Calculated properties

Ti2Fe2H (Pmma) by r2SCAN meta-GGA => volume 11.3 A^3/atom
Mg2Ag (P-62m) by DFT (PBE) => B0 52 GPa
Rb2OsO3 (P63/m) by r2SCAN meta-GGA => formation energy from the elements -1.43 eV atom⁻¹
CsPd₃S₄ (P6/mmm, no. 191) by r2SCAN meta-GGA => magnetization M 0.12 Bohr magnetons per atom
CsZr₂XeS₄ (P2/m, no. 10) by r2SCAN meta-GGA => volume 26.9 A^3/atom
Na₂HgO₂ (I4/mmm, no. 139) by r2SCAN meta-GGA => volumetric mass density 6.06 g/cm³, atomisation energy per atom 2.87 eV atom⁻¹
LiFe₂O₂(BO₃) (P2/m, no. 10) by r2SCAN+U => theoretical min. direct gap 1.43 eV
KNaMgO₂ (C2/c, no. 15) by r2SCAN meta-GGA => formation energy from the elements -1.94 eV atom⁻¹
NaAgFe₂Se₄ (I4̄, no. 82) by r2SCAN+rVV10 => maximum local magnetic moment 3.45 μB, saturation magnetization 0.00 T, min(E_non-FM) − EFM -469 meV per magnetic atom
Mn₂Se₃ (P6₃/mmc, no. 194) by r2SCAN meta-GGA => volume 21.6 A^3/atom
Ba₂S₃ (I4₁md, no. 109) by r2SCAN+rVV10 => theoretical band-gap energy 1.80 eV
orthorhombic perovskite barium zirconium sulfide by DFT (PBE) => magnetization M 0.00 Bohr magnetons per atom
WIrB4 (P-6m2) by r2SCAN meta-GGA => volume 9.4 A^3/atom
YH₂Cl (R3̄m, no. 166) by r2SCAN+D4 => magnetization M 0.00 Bohr magnetons per atom
MnSeI (C2/m, no. 12) by r2SCAN+rVV10 (remark: the magnetic order is undecided) => magnetization M 1.33 Bohr magnetons per atom
Fr3SnBr5 (P63/mcm) by HSE06 hybrid DFT => theoretical band-gap energy 3.33 eV
HoS2 (P21/c) by DFT (PBE) => formation energy from the elements -1.72 eV atom⁻¹
magnesium iodide (MgI₂) (R3̄m, no. 166) by r2SCAN+rVV10 => volumetric mass density 4.48 g/cm³, energy relative to the most stable decomposition products -654 meV/atom, atomisation energy per atom 2.80 eV atom⁻¹; vs lab value: MgI2 (P-3m1): density 4.43 g/cm³ (observed density), cohesive energy 2.52 eV per atom (heats of formation)
K₂NaScP₂ (Ibam, no. 72) by HSE06 hybrid DFT => theoretical band-gap energy 2.11 eV
Sr₄Sn₃VO₁₂ (P2₁/c, no. 14) by r2SCAN+U (remark: the magnetic order is undecided) => magnetization M 0.05 Bohr magnetons per atom
LiBaCl3 (C2221) by r2SCAN+rVV10 => theoretical min. direct gap 5.50 eV
GdZnSi (P-6m2) by r2SCAN meta-GGA => volume 20.0 A^3/atom
Th₆IrZn₂ (I4/m, no. 87) by DFT (PBE) => volume 26.7 A^3/atom
boron iodide (BI₃) (P6₃/m, no. 176) by r2SCAN+rVV10 => formation energy from the elements -0.07 eV atom⁻¹; vs lab value: formation enthalpy -37 kJ/mol, or -0.0959 eV/atom
NaMn₂CuP₂ (I4mm, no. 107) by r2SCAN meta-GGA => formation energy from the elements -0.46 eV atom⁻¹
RhAsS (Pmn2₁, no. 31) by r2SCAN meta-GGA => formation energy from the elements -0.71 eV atom⁻¹
Cs2GeI2Br4 (C2/m) by HSEsol => magnetization M 0.00 Bohr magnetons per atom
Gd2OsO7 (Cmcm) by a learned potential, on a structure that the potential relaxed and DFT didn't => MLIP-relaxed volume (no DFT relaxation) 14.79 A^3/atom, formation energy from a machine-learning potential on its own relaxed structure without DFT relaxation -2.331 eV atom⁻¹, MLIP energy above competing phases (MLIP-relaxed structure, no DFT relaxation) 43 meV/atom
cesium ferrate(VI) (Cs₂FeO₄) (C2/m, no. 12) by HSE06 hybrid DFT => Eg (HSE06) 3.54 eV
pyrite-type zinc difluoride by r2SCAN meta-GGA => modulus of rigidity (G) 49 GPa, E 130 GPa; vs lab value: ZnF2 (P42/mnm): shear modulus 39.4 GPa
NaVO2F2 (P21) by r2SCAN meta-GGA => formation energy from the elements -2.82 eV atom⁻¹
Sr3CaV4O12 (I4/mmm) by r2SCAN meta-GGA => formation energy from the elements -3.02 eV atom⁻¹